First-principles data

| compound | space group | system | method | remark | Zr 3d core-level binding energy shift from the defect-free crystal [eV] |
|---|---|---|---|---|---|
| HfZrO4 | Pc | vacancy of O, polar orthorhombic phase, Hf and Zr in alternate (001) planes, charge +2, on the O site with 2 Hf at 2.04 to 2.14 Å and 1 Zr at 2.17 Å, atom: Zr with 6 O at 2.02 to 2.19 Å, 2.4 Å from the defect | PBEsol ΔSCF on r2SCAN geometries | such values missed their lab check, which had only other elements | 0.31 |